{"compound": "the transition state of the gas-phase ligand exchange SiH3N(CH3)2 + Ga(CH3)3 → SiH2(CH3)(N(CH3)2) + GaH(CH3)2", "system": "singlet path", "method": "ωB97X-D3(BJ)", "Ga-H distance (forming bond) [Å]": 1.70, "Ga-H Mayer bond order (forming bond)": 0.39}
{"compound": "4H-CSi", "system": "carbon-on-silicon antisite adjacent to boron substituting for silicon, 4H polytype, charge 0, spin 1/2, on the quasi-cubic site of Si and the quasi-cubic site of Si, about C1 symmetry, nucleus: Si with 4 C at 1.88 to 1.92 Å, 4.31 Å from the atom with the most spin", "method": "HSE06", "net spin on the atom (in its Voronoi cell) [electrons]": 0.013, "net s spin on the atom (in its PAW sphere) [electrons]": 0.002, "net p spin on the atom (in its PAW sphere) [electrons]": 0.007, "net d spin on the atom (in its PAW sphere) [electrons]": 0.001}
{"compound": "Al(CH3)2F adsorbed on Al-terminated NiAl(100)", "method": "optB88-vdW//rev-vdW-DF2", "remark": "the same calculation in rev-vdW-DF2 missed its lab check; some starts fell apart, so it may be short-lived", "adsorption energy (negative if bound) [eV]": -1.91, "formation energy (against Al(s), CH4(g), HF(g) and H2(g)) [eV]": -2.25}
{"compound": "OH on As's site in free-standing monolayer arsenene (buckled honeycomb)", "method": "r2SCAN+rVV10", "remark": "such values missed their lab check", "transition level above valence band (+1/0) [eV]": -0.38, "transition level below conduction band (+1/0) [eV]": 2.30, "transition level relative to the vacuum level (+1/0) [eV]": -6.05, "transition level above valence band (0/-1) [eV]": 1.64, "transition level below conduction band (0/-1) [eV]": 0.28, "transition level relative to the vacuum level (0/-1) [eV]": -4.03}
{"compound": "Al3Ir", "space_group": "P6_3/mmc, #194", "system": "freestanding NW (wire axis ∥ [0001], D = 0.45 nm), 8-atom Al6Ir2 repeat unit, axial transport at 300 K", "method": "PBEsol on rescaled r2SCAN geometries", "remark": "not checked against measurements; partly reconstructed from the ideal cut; run without spin, though it may be magnetic", "ballistic conductance (Fermi level shifted by -0.2 eV) [G₀]": 1.97, "ballistic conductance (Fermi level shifted by -0.1 eV) [G₀]": 2.03, "ballistic conductance (Fermi level shifted by +0.1 eV) [G₀]": 1.55, "ballistic conductance (Fermi level shifted by +0.2 eV) [G₀]": 2.22}
{"compound": "amorphous In-Ga-Zn oxide (In:Ga:Zn = 5:1:3)", "system": "O atom (bonded to 2 In and 1 Ga; to 3 In and 1 Ga without the defect; 2.78 Å from the defect) at an O vacancy with one H 2.5 Å away (charge -1; as H on metal; the missing O was bonded to 3 In and 1 Zn; the metals nearest to the vacant site are In at 1.6 Å, In at 1.8 Å, Zn at 2.7 Å, In at 2.7 Å and In at 3.3 Å)", "method": "r2SCAN", "remark": "such values missed their lab check; a learned potential made the glass; metals trap two of the electrons, and in HSE06 such forms are almost never as stable as charge +1", "quadrupole coupling C_Q of ¹⁷O [MHz]": 4.95, "field-gradient asymmetry η": 0.57}
{"compound": "monoclinic HfO2", "space_group": "P21/c", "system": "Al on Hf's site next to S on O's site, charge +3, at a 3-fold site of O, C1 symmetry, local vibrational mode: the highest of 2, mainly a stretch of O-S", "method": "r2SCAN", "remark": "its lab check passed, but had no case like this", "harmonic wavenumber [cm-1]": 939, "harmonic wavenumber (³⁴S in place of ³²S at the defect's S) [cm-1]": 931, "harmonic wavenumber (¹⁸O in place of ¹⁶O at an O 1.56 Å from the defect's S) [cm-1]": 903}
{"compound": "α-Al2O3(0001) with a hydroxylated surface: terminal OH 5.1 nm⁻², bridging OH 5.1 nm⁻²", "system": "reaction O-H* + ZrCp(NMe2)3 → O-Zr(C5H5)(NMe2)2* + HNMe2 (first ligand exchange), surface supercell of 1.37 nm²", "method": "HSE06-D3(BJ)//r2SCAN+rVV10", "remark": "not checked against measurements; other bonds change too", "reaction energy (from the separated reactants to the separated products) [eV]": -1.49, "reaction energy (from the separated reactants to the adsorbed products, before desorption) [eV]": -2.20, "desorption energy of the gaseous product [eV]": 0.72}
{"compound": "interstitial Si near the interface of Si4O5N2 on Si(001)", "system": "1.6 Å into Si, measured from interface 1, 5 Si bonds (q = +2), 4 Si bonds (q = -1)", "method": "HISS", "remark": "one site in one model; the defect moves or rebonds away from this site; the same calculation in HSE06 missed its lab check", "transition level above valence band of Si (+1/0) [eV]": 0.52}
{"compound": "•N≡Ga3 dangling bond with an added F, near the interface of SiO2 on polar-face Al0.25Ga0.75N", "system": "in the Al0.25Ga0.75N, 1.1 Å away from interface 2 with SiO2, nitrogen face (000-1)", "method": "HSE06", "remark": "one site in one model; the site was built around H, so may be tight; a lower structure may be missing; not checked against measurements", "passivation reaction energy (negative if exothermic) exchanging atoms with F2 molecules (Fermi level at mid-gap of Al0.25Ga0.75N) [eV]": -1.13, "passivation reaction energy (negative if exothermic) from HF, releasing 1/2 H2 (Fermi level at mid-gap of Al0.25Ga0.75N) [eV]": 1.77}
{"compound": "hydrolysis of the Si–N bond in the SiBN cluster model SiF3-NHBH2 by H2O in aqueous solution", "system": "model with 3 extra explicit waters, reacting associatively in pure water", "method": "ωB97M-V/SMD//B3LYP-D4", "remark": "this method missed its lab check; the change with temperature is unreliable; ωB97M-V's Si-N barriers are far below those from measured etch rates", "Gibbs energy barrier at 80 °C (largest rise from the reactants or any minimum reached first) [kJ/mol]": 60.9, "log10 of the Eyring rate per bond in s⁻¹ (80 °C, in pure water)": 3.9, "Gibbs energy barrier at 160 °C (largest rise from the reactants or any minimum reached first) [kJ/mol]": 74.0, "log10 of the Eyring rate per bond in s⁻¹ (160 °C, in pure water)": 4.0}
{"compound": "the gas-phase ligand exchange Pt(CH3)3Cp + AlCl3 → Pt(CH3)2CpCl + Al(CH3)Cl2", "method": "ωB97M-V//ωB97X-D3(BJ)", "remark": "not checked against measurements; a lower saddle may exist", "activation enthalpy at 298 K (from separated reactants, singlet path) [kJ/mol]": 68.6}